Computed values

BiGaO2(CO3) [Pbcm] / r2SCAN+rVV10 / density 6.26 g/cm³ / energy above competing phases 103 meV/atom / cohesive energy 5.02 eV/atom
Cr₃Ni₄V₉ [P4̄2m] / r²SCAN / formation energy -0.11 eV per atom